First-principles data

crystal, space group, system, theory, remark, result, expt.
Na4OBr2, "I4/mmm, No. 139", "P_O center, 1 out of 5", SevenNet-0 (machine-learned potential), -, substitutional energy 5.01 eV, -
InAl2N3, "P6_3mc, No. 186", "C_N center (next to 1 Al and 3 In), 1 out of 18", DFT (PBEsol), -, lattice parameter along the a axis 3.236 angstrom; cell length c 16.04 angstrom; average nearest-neighbor distance at the 4-coordinate dopant site 2.059 angstrom; atomic volume change ΔΩ/Ω_0 0.473 %, -
WCoCuAl, "P4mm, No. 99", "(110) slab, 7.9 Å thick layer", r2SCAN+rVV10, -, electronic DOS in a window of about ±0.2 eV centered on the Fermi energy 0.576 states/eV per atom; spin polarization near E_F -22.69 %; largest atomic spin magnetic moment 1.594 μB, -
TaWSi4, "C2/m, No. 12", -, DFT (PBE), -, electronic DOS in a window of about ±0.2 eV centered on the Fermi energy 0.238 states/eV per atom, -
In2PAs, "R3m, No. 160", "Cd_In center (next to 3 As and 1 P), in-plane biaxial strain of +3%, (0001) orientation (pseudocubic {111}), 1-in-14 substitution", DFT (PBE), -, lattice parameter along the a axis 4.412 angstrom; cell length c 20.75 angstrom; average nearest-neighbor distance at the 4-coordinate dopant site 2.666 angstrom; atomic volume change ΔΩ/Ω_0 0.185 %, -
CaAl2Si2, P-3m1, "Ga substituting for Al, 25% Ga", PBE+D3, -, electronic DOS in a window of about ±0.4 eV centered on the Fermi energy 0.145 states/eV per atom, -
Al8Se5S3, "P3m1, No. 156", "Sn_Al center (site 5 of 8), 1 out of 24", r2SCAN0, -, calculated largest E_g near the Fermi energy 1.502 eV; calculated energy gap between occupied and unoccupied states 0.000 eV; largest atomic spin magnetic moment 0.038 μB, -
polar orthorhombic ZrO2, -, "(100) slab, 7.9 Å thick layer", DFT (PBEsol), doubtful: a label or description may not fit the structure that was computed, IP 7.35 eV, -
Cd2HgS2Se, "P3m1, No. 156", -, RPBE, -, harmonic average of the effective mass of holes over crystal directions 0.162 m₀, -
CsCl-type CsI, "Pm-3m, No. 221", "(110) slab, 9.6 Å thick layer", PBE+D3(BJ), -, calculated direct band gap 3.392 eV, bulk CsI (Pm-3m): band gap = 6.2 eV
AlBN2, -, "(11-20)-oriented slab, thickness ≈ 7 Å, indices referred to the ordered cell, Sc substituted for the outermost Al", DFT (PBEsol), -, ⟨d_NN⟩ 1.616 angstrom; distance between the outermost atomic planes 6.450 angstrom; shortest interatomic distance between a substituted site and the remainder of the film 1.981 angstrom, -
WC-type MoN, -, "(11-20) slab, 7.2 Å thick layer", PBE+rVV10L, -, electron work function 4.41 eV, MoN (phase not stated): work function = 5.33 eV (capacitor top electrode material)
Sn3C2Ge, I-4m2, "neutral Sn vacancy (2-fold site), 30-atom cell, from the pure elements", PET-MAD-S 1.6 (machine-learned potential), -, formation energy 1.20 eV, -
In2GaP2As, "Imm2, No. 44", "(010) slab, 6.1 Å thick layer", MACE-MPA-0+D3(BJ) (machine-learned potential), -, surface energy γ 0.85 J m⁻², -
TaNbW2S8, "Pmm2, No. 25", -, rev-vdW-DF2, doubtful, electronic DOS in a window of about ±0.4 eV centered on the Fermi energy 0.415 states/eV per atom, -
Na2ReI4Br2, -, 2D sheet, HSE06 hybrid DFT, -, EA 4.63 eV, -
W4S5Se3, "P3m1, No. 156", "neutral W_i center, 36-atom supercell, referenced to the pure elements", PBE+D3(BJ), -, formation energy 3.30 eV, -
Ga2S2Te, "I4_1md, No. 109", "As_Te center, 25% As substitution", DFT (PBEsol), -, net magnetic moment of the simulation cell (spin only) 1 μB; largest atomic spin magnetic moment 0.335 μB, -
HfNBr, Pmmn, "sheet, 2 layers", PBE+D3(BJ), -, EA 3.97 eV, -
AgAl, R-3m, "(11-20) surface, 7.4 Å film", r2SCAN+SOC, -, electron work function 4.41 eV, -
TaV, "Cmmm, No. 65", "(100) slab, 6.4 Å thick layer", DFT (PBE), -, electronic DOS in a window of about ±0.2 eV centered on the Fermi energy 1.631 states/eV per atom, -
Ru2Ni2SnGeSi2, "Pm, No. 6", -, r2SCAN meta-GGA, -, heat of formation -0.33 eV atom⁻¹, -
IrPdGe, P4/nmm, -, DFT (PBE), without LO-TO splitting, highest optical phonon frequency at Γ 271 cm^-1, -
In2GaAlSe3S3, "P1, No. 1", -, PET-OMat-S (machine-learned potential), -, bulk modulus B_0 63 GPa, -